DFT results

## Ge dangling bond bonded to two Si atoms and one Ge atom near the interface between SiO2 and fully relaxed Si0.5Ge0.5(001), 0.5 Å into the Si0.5Ge0.5 from interface 2, total charge 0, reaction: Ge-H → bare Ge + H in a nearby bond
HISS + transition-state theory with a kT/h prefactor results
remark: one path at one site in one model; more than one step, with one saddle converged; the same calculation in HSE06 missed its lab check
log₁₀ of the forward reaction rate (s⁻¹) including zero-point energy at 125 °C: -18.4
log₁₀ of the forward reaction rate (s⁻¹) including zero-point energy at 400 °C: -5.4

## Ga DB (As_2O back-bonded) near Al2O3/In0.5Ga0.5As(001) with cation termination, 0.5 Å into the In0.5Ga0.5As from interface 1, the upper cation-terminated (001) face of In0.5Ga0.5As against Al2O3, total charge 0, reaction: Ga-H → H in one of that atom's back bonds
HISS + transition-state theory with a kT/h prefactor results
remark: one path at one site in one model; the bonds that change differ from those named; not checked against measurements
log₁₀ of the forward reaction rate (s⁻¹) including zero-point energy at 125 °C: -5.6
log₁₀ of the forward reaction rate (s⁻¹) including zero-point energy at 400 °C: 2.2

## SiO2 on pseudomorphic Si0.75Ge0.25(001) with the in-plane lattice constant of Si, Si dangling bond (backed by two Si and one Ge, a model of the Pb1 centre) near the interface, 1.0 Å into the Si0.75Ge0.25 from interface 1, total charge 0, reaction: Si-H + HCl → Si-Cl + H2
r2SCAN + transition-state theory with a kT/h prefactor results
remark: one path at one site in one model; not checked against measurements
log₁₀ of the forward reaction rate (s⁻¹) including zero-point energy at 125 °C: -0.8
log₁₀ of the forward reaction rate (s⁻¹) including zero-point energy at 400 °C: 5.0
log10 of the reverse-reaction rate per second with zero-point vibrational energy correction, 125 °C: 1.6
log10 of the reverse-reaction rate per second with zero-point vibrational energy correction, 400 °C: 6.5